Computed values

the reaction Al(N(CH3)2)3* → Al(N(CH3)2)2* + N(CH3)2* on Al/Ni-terminated NiAl(110) precovered with 21.9 Ni per nm², 1.64 nm² cell by harmonic transition-state theory on rev-vdW-DF2 (remark: this method missed its lab check on clean surfaces' barriers; the program warned about an electronic state; may be too fast, as any rise to the separated fragments isn't counted) → lg(k_fwd/s⁻¹) at 200 °C 8.6, lg(k_fwd/s⁻¹) at 300 °C 9.5, lg(k_fwd/s⁻¹) at 400 °C 10.1, log10 of the reactive sticking coefficient at 300 °C 0.0
Si (silicon) (space group Fd-3m), vacancy-type Frank partial with interstitial W at its core,, Burgers vector 1/3⟨111⟩, line along ⟨110⟩, fault plane (111), core structure: 5/7 ring, with every atom fourfold, one defect per 15.4 Å of line by r²SCAN (remark: this method missed its lab check) → binding energy to the dislocation in charge state 0 (positive = attractive) 1.53 eV, binding energy to the dislocation in charge state +1 (positive = attractive) 1.41 eV